DFT results

Formula & Symmetry & Theory & Remark & Formation energy [eV/atom] \\
\hline
ordered MoS$_{0.5}$TeSe$_{0.5}$ & Pm, No. 6 & r2SCAN+rVV10 & - & -0.58 \\
Mn$_{2}$As & F$\bar{4}$3m, No. 216 & mBEEF & doubtful: it includes the strain energy of another functional's geometry & 0.18 \\
TiRhPtZn & I-4m2 & MACE-MPA-0 (machine-learned potential) & - & -0.82 \\
CdVI$_{4}$ & C2/m, No. 12 & MACE-MPA-0+D3(BJ) (machine-learned potential) & - & -0.81 \\
Ti$_{5}$Hf$_{2}$N$_{7}$ & R$\bar{3}$m, No. 166 & LDA & doubtful: it includes the strain energy of another functional's geometry & -2.39 \\
SnSr$_{2}$BaO & P4/mmm, No. 123 & PBEsol & - & -1.50 \\
PtFeMnTi & F$\bar{4}$3m, No. 216 & AM05 & doubtful: it includes the strain energy of another functional's geometry & -0.35 \\
Zn5Pb3Si4 & P-43m & PBEsol & - & 0.34 \\
Ag$_{2}$MgSiTeS$_{3}$ & Cm, No. 8 & HSE06 & doubtful: it includes the strain energy of another functional's geometry & -0.63 \\
Ni$_{5}$MgP$_{2}$ & Immm, No. 71 & SevenNet-0 (machine-learned potential) & - & -0.49 \\
CrV$_{2}$B$_{6}$ & P6/mmm, No. 191 & rMS-RPBEl & doubtful: it includes the strain energy of another functional's geometry & -0.59 \\
TaHfSe$_{2}$Te$_{2}$ & P2/m, No. 10 & rVV10 & - & -0.73 \\